monoclinic AlInScYN₄ [Pm] was studied in DFT-PBE (remark: doubtful: it includes the strain energy of another functional's geometry), where its energy of mixing ΔE_mix (reference states: YSc₂AlN₄ and YIn₂AlN₄, both in space group R3m) equals 25.53 meV/atom.